Simulation summary

At the WC level, Ti4C3N [R-3m] shows a density of states within about 0.2 eV of the Fermi energy of 0.207 states/eV per atom.

According to AM05, dihafnium nitride [P42/mnm] (+3.6% biaxial strain in the (001) plane, other dimensions held) has a density of states within about 0.2 eV of the Fermi energy of 0.440 states/eV per atom.

According to rev-vdW-DF2, 1T-platinum(IV) selenide [P-3m1] (+0.75% shear strain between [1-100] and [0001]) has a density of states within about 0.2 eV of the Fermi energy of 0.203 states/eV per atom, a strain energy of 0.102 meV per atom and a shear stress τ of 0.201 GPa.

According to PBEsol, Ga3AlP2Sb2 [P3m1] has a density of states within about 0.2 eV of the Fermi energy of 0.063 states/eV per atom.

At the PBEsol level, Ba2RuTaO6 [P4/mmm] (+3% biaxial strain in the (001) plane, other dimensions held) shows a density of states within about 0.2 eV of the Fermi energy of 0.305 states/eV per atom, an electron spin polarization in an energy window around EF of -36.77 %, a maximum atom-resolved spin moment of 1.004 μB, a strain energy of 30.76 meV per atom and an average in-plane stress (tensile positive) of 11.53 GPa.

At the LDA level, rock-salt ZrC [Fm-3m] shows a density of states within about 0.2 eV of the Fermi energy of 0.151 states/eV per atom and an average Fermi velocity of 5.631 10⁵ m/s.

According to r2SCAN, PtNiSi2 [Pmn21] has a density of states within about 0.2 eV of the Fermi energy of 0.263 states/eV per atom.

According to PBEsol, C40 tantalum disilicide (+3% uniaxial strain along [1-100]) has a density of states within about 0.2 eV of the Fermi energy of 0.353 states/eV per atom, a strain energy of 13.35 meV per atom and a longitudinal stress in uniaxial tension (+) or compression (−) of 9.560 GPa.

According to PBEsol, Cd2SnS2Te [Imm2] has a density of states within about 0.2 eV of the Fermi energy of 0.193 states/eV per atom.

At the LAK level, VHfTa2Si2 [Amm2] (at 6 GPa) shows a density of states within about 0.2 eV of the Fermi energy of 0.633 states/eV per atom.

At the r2SCAN+rVV10 level, ReSTe [R3m] (at 1.5 GPa) shows a density of states within about 0.2 eV of the Fermi energy of 0.693 states/eV per atom and an average Fermi velocity of 3.493 10⁵ m/s.

At the PBE level, V2FeAu [P4/mmm] (at 16 GPa) shows a density of states within about 0.2 eV of the Fermi energy of 1.288 states/eV per atom, an average Fermi velocity of 2.635 10⁵ m/s, an electron spin polarization in an energy window around EF of 12.47 % and a maximum atom-resolved spin moment of 0.923 μB.

According to PBEsol, Pb2SnHgTe4 [P4/mmm] has a density of states within about 0.2 eV of the Fermi energy of 0.284 states/eV per atom, an arithmetic mean of the Voigt and Reuss shear moduli of 18.56 GPa, a Young's modulus (Voigt–Reuss–Hill average) of 49.09 GPa, a C11 of 75.77 GPa, a C12 of 48.60 GPa and a C13 of 18.98 GPa.

According to PBE, TaNb2WGe4 [R3m] has a density of states within about 0.2 eV of the Fermi energy of 0.565 states/eV per atom.

According to r2SCAN+D3(BJ), 1T-iridium ditelluride (+0.75% biaxial strain in the (11-20) plane) has a density of states within about 0.2 eV of the Fermi energy of 0.551 states/eV per atom, an average Fermi velocity of 5.835 10⁵ m/s, a strain energy of 0.610 meV per atom and an average in-plane stress (tensile positive) of 0.589 GPa.

At the PBEsol level, Zn3Ag5 [Pm] (on the lattice of Au3Ag5) shows a density of states within about 0.2 eV of the Fermi energy of 0.290 states/eV per atom.